{"compound": "ordered W0.25Mo0.75Te2", "space_group": "P-6m2", "method": "DFT (r2SCAN)", "remark": "doubtful: it includes the strain energy of another functional's geometry", "formation energy [eV per atom]": -0.3}
{"compound": "fluorite-type CoSi2", "space_group": "Fm-3m", "method": "DFT (r2SCAN)", "formation energy [eV per atom]": -0.4, "experiment": "formation enthalpy = -100 kJ/mol"}
{"compound": "YGaAl2O6", "space_group": "R32", "system": "R3 order with 75% unlike pairs", "method": "DFT-PBEsol", "remark": "doubtful: it includes the strain energy of another functional's geometry", "formation energy [eV per atom]": -2.8}
{"compound": "hexagonal YAlO3", "method": "DFT (r2SCAN)", "remark": "doubtful: it includes the strain energy of another functional's geometry", "formation energy [eV per atom]": -3.5, "experiment": "YAlO3 (perovskite, Pnma): formation enthalpy = -1813.4 kJ/mol, or -3.7589 eV/atom (298 K)"}
{"compound": "Pt2RuNiSi4", "space_group": "Pm", "method": "DFT (r2SCAN)", "remark": "doubtful: it includes the strain energy of another functional's geometry", "formation energy [eV per atom]": -0.6}
{"compound": "VNbC2", "space_group": "P-6m2", "method": "DFT-PBE", "formation energy [eV per atom]": -0.1}
{"compound": "Mg3Y2Bi4", "space_group": "P-43m", "method": "DFT (r2SCAN)", "formation energy [eV per atom]": -0.5}
{"compound": "K2Be2AsSb", "space_group": "P-6m2", "method": "SCAN", "formation energy [eV per atom]": -0.4}